| crystal | case | functional | C 2p character of the excess-electron orbital in the relaxed anion [%] | Pd 4d character of the excess-electron orbital in the relaxed anion [%] | Pd 5s character of the excess-electron orbital in the relaxed anion [%] | P 3p character of the excess-electron orbital in the relaxed anion [%] | C 2s character of the excess-electron orbital in the relaxed anion [%] | fraction of the relaxed anion's excess-electron orbital outside the occupied free-atom shells [%] |
|---|---|---|---|---|---|---|---|---|
| gaseous PdMe2(PMe3) | name: dimethyl(trimethylphosphine)palladium | ωB97M-V//ωB97X-D3(BJ) | 34 | 26 | 12 | 7 | 7 | 11 |